DFT results

* Lu2Si2O7 in C2/m, neutral Si vacancy, Si-rich: r2SCAN meta-GGA ΔE_f 14.10 eV
* Mg3Si2Te6 in P-31c: DD-r2SCANH with spin-orbit coupling DD-r²SCANH direct–fundamental gap difference E_g,dir − E_g 0.00 eV